Crystal  Symmetry  System  Method  Result
orthorhombic In$_{3}$Al$_{2}$As$_{5}$  #44  at the lattice parameters of In$_{3}$Al$_{2}$P$_{5}$  DFT-HSE06  calculated minimum direct energy gap 1.934 eV
hexagonal Ca$_{2}$SrBr$_{6}$  #189  -  WC  calculated minimum direct energy gap 3.736 eV
tetragonal MgCd$_{2}$S$_{2}$Se  #119  -  DFT-HSE06  calculated minimum direct energy gap 2.383 eV
hexagonal CdSnSSe  #187  -  r2SCAN+rVV10  calculated minimum direct energy gap 0.370 eV
tetragonal Mg$_{2}$SnSiN$_{4}$  #121  -  DFT-r2SCAN  calculated minimum direct energy gap 2.353 eV
wurtzite SiGe  #186  P = 6 GPa  TASK  calculated minimum direct energy gap 1.442 eV
orthorhombic HfSn$_{3}$O$_{8}$  #21  -  ωB97X  calculated minimum direct energy gap 9.224 eV
HgP2  Pna21  -1.5% uniaxial strain along [001]  DFT-PBEsol  calculated minimum direct energy gap 1.304 eV
hexagonal KZnAs  #187  -  DFT-HSE06  calculated minimum direct energy gap 1.091 eV
tetragonal Ga$_{2}$AlPAs$_{2}$  #119  +1.6% biaxial (001) strain at constant perpendicular cell length  DFT-HSE06  calculated minimum direct energy gap 1.929 eV
trigonal NaScCdCl$_{6}$  #143  -  DFT-r2SCAN  calculated minimum direct energy gap 3.040 eV
trigonal Al$_{2}$Tl$_{2}$SSe$_{3}$  #156  -2% equibiaxial strain in (0001)  HISS  calculated minimum direct energy gap 1.793 eV; energy difference ΔE with respect to the unstrained lattice 7.730 meV/atom; average in-plane stress (σ$_{xx}$ + σ$_{yy}$)/2 (tensile > 0) -2.819 GPa
rhombohedral Ag$_{6}$P$_{2}$O$_{6}$SeS  #146  -  MN12-SX  calculated minimum direct energy gap 2.123 eV
YAl3N4  R3m  -  DFT-PBEsol  calculated minimum direct energy gap 2.805 eV
Ga2AlIn2N5  R3m  -  DFT-PBEsol  calculated minimum direct energy gap 0.377 eV
tetragonal GeSiO$_{4}$  #82  -  DFT-HSE06  calculated minimum direct energy gap 6.817 eV